Simulation summary

Formula; Symmetry; Case; Theory; Result
monoclinic GePd3Sn2; P21/c; (100) surface plane; DFT (r2SCAN); "meta-GGA (r2SCAN) adsorption energy for *C 4.29 eV; r2SCAN Ead(CH3) 0.46 eV; atomic carbon adsorption energy minus CH3 adsorption energy from the r²SCAN meta-GGA 3.82 eV"
triclinic Br8Cl4SiZr6; P-1; (100) surface plane; DFT (r2SCAN); r2SCAN molecular adsorption energy of H2 -0.23 eV
monoclinic Cu2O11Ti5; C2/m; -; r2SCAN+U; formation energy from the elements -2.78 eV/atom
SrY2Si3O10; P-1; -; DFT (r2SCAN); "shear modulus 50 GPa; Young's modulus E 129 GPa"
orthorhombic NbO5V; Pnma; -; G0W0 from r2SCAN; theoretical G₀W₀ gap 3.52 eV
monoclinic O5SiTe; C2/c; -; DFT (r2SCAN); "shear modulus 58 GPa; Young's modulus E 147 GPa"
ottemannite tin sesquisulfide; -; (101) surface plane; r2SCAN+rVV10; surface formation energy 0.29 J m⁻²
Ti5Al7; C2/m; (001) surface; DFT (r2SCAN); surface formation energy 1.44 J m⁻²